{"formula": "Nb6HfCr5Se18", "sg": "P-31m, No. 162", "xc": "r2SCAN", "maximum local magnetic moment [Bohr magnetons]": 3.36, "saturation magnetization [T]": 0.31, "magnitude of the spin polarisation P at the Fermi energy [%]": 76, "lowest energy among non-FM spin configurations, referenced to FM [meV per magnetic atom]": 12}
{"formula": "Be3Pt3Ru4Cr3V", "sg": "P4mm, No. 99", "xc": "r2SCAN", "maximum local magnetic moment [Bohr magnetons]": 3.20, "saturation magnetization [T]": 0.00, "magnitude of the spin polarisation P at the Fermi energy [%]": 0.00, "lowest energy among non-FM spin configurations, referenced to FM [meV per magnetic atom]": -235}
{"formula": "ScLuCl4", "sg": "P-3m1, No. 164", "xc": "r²SCAN+rVV10", "remark": "the magnetic order is undecided", "maximum local magnetic moment [Bohr magnetons]": 0.52, "saturation magnetization [T]": 0.00, "lowest energy among non-FM spin configurations, referenced to FM [meV per magnetic atom]": -2}
{"formula": "SnFeW2", "sg": "P2/m, No. 10", "xc": "r2SCAN", "remark": "the magnetic order is undecided", "maximum local magnetic moment [Bohr magnetons]": 2.65, "saturation magnetization [T]": 0.41, "magnitude of the spin polarisation P at the Fermi energy [%]": 7, "lowest energy among non-FM spin configurations, referenced to FM [meV per magnetic atom]": 0.0}
{"formula": "Sr6GeRu3SbO18", "sg": "P1, No. 1", "xc": "r2SCAN", "maximum local magnetic moment [Bohr magnetons]": 1.38, "saturation magnetization [T]": 0.00, "lowest energy among non-FM spin configurations, referenced to FM [meV per magnetic atom]": -32.6}
{"formula": "Co5Al4", "sg": "I4/mmm", "xc": "r2SCAN", "remark": "the magnetic order is undecided", "maximum local magnetic moment [Bohr magnetons]": 1.74, "saturation magnetization [T]": 0.33, "magnitude of the spin polarisation P at the Fermi energy [%]": 44, "lowest energy among non-FM spin configurations, referenced to FM [meV per magnetic atom]": 3}
{"formula": "SnCuTi2", "sg": "P4/mmm, No. 123", "xc": "r2SCAN", "maximum local magnetic moment [Bohr magnetons]": 0.94, "saturation magnetization [T]": 0.00, "magnitude of the spin polarisation P at the Fermi energy [%]": 0.00, "lowest energy among non-FM spin configurations, referenced to FM [meV per magnetic atom]": -25}
{"formula": "IrSr3O5", "sg": "Pcca, No. 54", "xc": "r2SCAN", "maximum local magnetic moment [Bohr magnetons]": 0.33, "saturation magnetization [T]": 0.00, "lowest energy among non-FM spin configurations, referenced to FM [meV per magnetic atom]": -6}